With r2SCAN meta-GGA, we obtain for a Vac_N⁰ center (site 1 of 6) in ScIn₂Ga₃N₆ (Cm, #8) (relative to the pure elements, supercell of 36 atoms) an E_f of 2.61 eV.
With r2SCAN meta-GGA, we obtain for a (110)-oriented ZrIrCuAl surface (F4̄3m, #216) (slab thickness = 8.9 Å) a surface formation energy of 1.68 J/m^2.
With HLE17, we obtain for a (001)-oriented Ca₃InGa surface (Cmcm, #63) (slab thickness = 7.9 Å) a workfunction of 3.44 eV.
Calculations on K2SnHfSe4 (P2/m) with r2SCAN meta-GGA yield a calculated widest gap in the density of states around E_F of 0.219 eV and a calculated highest occupied to lowest unoccupied eigenvalue gap of 0.219 eV.
With HSE06 hybrid DFT, we obtain for a (010)-oriented ScMo₅ surface (Cmmm, #65) (slab thickness = 9.6 Å) a workfunction of 3.83 eV.
With r2SCAN+rVV10, we obtain for a neutral Cu interstitial in MgCr2Te4 (Fd-3m) (28-atom cell) a net spin magnetization integrated over the cell of 25 μ_B and a maximum local spin moment of 3.412 μ_B.
Calculations on a Vac_Ni⁰ center (site 5 of 5) in CrNi₁₄Cu (P4/mmm, #123) (32-atom supercell) with r2SCAN meta-GGA yield an average outward displacement of the defect's nearest neighbors of -0.024 Å and a largest displacement magnitude among host-lattice atoms of 0.123 Å.
Calculations on a Vac_P⁰ center in RbPS₃ (Immm, #71) (relative to the pure elements, supercell of 40 atoms) with r2SCAN+D3(BJ)-ATM (remark: doubtful: it includes the strain energy of another functional's geometry) yield an E_f of 2.26 eV.
With DFT (PBEsol), we obtain for Al₂InB₃P₃Sb₃ (P31m, #157) an effective mass of electrons of 0.27 mₑ.
Calculations on the (0001) surface of NbCo2Ni (R-3m) (6.2 Å film) with r2SCAN meta-GGA yield an electronic density of states near the Fermi level (within about 0.2 eV) of 0.815 states/eV per atom, a spin polarization ratio near the Fermi energy of -35.16 % and a maximum local spin moment of 1.354 μ_B.
With rev-vdW-DF2, we obtain for an atomically thin sheet of InSbSe (Cm, #8) (1-layer slab) (remark: doubtful) an electron affinity (EA) of 4.02 eV.
Calculations on Sr₂Cu₂SSeF₂ (P4mm, #99) with HISS yield a calculated widest gap in the density of states around E_F of 3.157 eV and a calculated highest occupied to lowest unoccupied eigenvalue gap of 3.157 eV.
Calculations on GdTi₇C₈ (Fmmm, #69) (dopants on nearby sites) with PET-OMat-S (machine-learned potential) yield a pair interaction energy (negative = attractive) of -0.406 eV.
With DFT (PBEsol), we obtain for a (100)-oriented Y₂ZrAs₃ surface (I4/mmm, #139) (slab thickness = 8.0 Å) an electronic density of states near the Fermi level (within about 0.2 eV) of 0.392 states/eV per atom.
With r2SCAN meta-GGA, we obtain for Ta substituting for Re in Ba2CaReO6 (I4/m) (1 in 4) a ΔE_sub of -5.22 eV.
Calculations on a (112̄0)-oriented Pt₃Cu₄ surface (R3m, #160) (slab thickness = 4.0 Å) with HSE06 hybrid DFT (remark: doubtful: it includes the strain energy of another functional's geometry) yield a surface formation energy of 1.90 J/m^2.
With OFR2, we obtain for an Asᵢ⁰ center in In₆P₃As₂Sb (Pm, #6) (relative to the pure elements, supercell of 24 atoms) (remark: doubtful: it includes the strain energy of another functional's geometry) an E_f of 2.00 eV.
Calculations on Cd₃Se₂S (F222, #22) with Stillinger-Weber (force field) yield an average volume per atom of 26.7 Å³ per atom.
Calculations on a (001)-oriented YWN₃ surface (C2/c, #15) (slab thickness = 5.8 Å) with HSE06 hybrid DFT yield an electron affinity (EA) of 3.17 eV.
With HSE06 hybrid DFT, we obtain for the (0001) surface of TaNi3 (P63/mmc) (8.5 Å film) (remark: doubtful: it includes the strain energy of another functional's geometry) a surface formation energy of 2.37 J/m^2.
With r2SCAN meta-GGA, we obtain for a slab cut parallel to the (100) plane of Ba₂Au₅Ga (slab thickness of about 10 Å, indexed in the ordered cell, Au atoms nearest the surface replaced with Zn) a workfunction of 3.52 eV.
With HSE06 hybrid DFT, we obtain for a (001)-oriented Sc₄BBi₂ surface (I4/mmm, #139) (slab thickness = 15.0 Å) a workfunction of 2.83 eV.
Calculations on Rh₂Ni (Pmmn, #59) with r2SCAN+rVV10 yield an average volume per atom of 12.7 Å³ per atom.
With rVV10, we obtain for a Teᵢ⁰ center in W₂SeTe₃ (P3̄m1, #164) (relative to the pure elements, supercell of 48 atoms) (remark: doubtful: the cells may differ in a second way, such as a distortion that only some of them made, so their differences needn't come from the stated change) an E_f of 2.61 eV.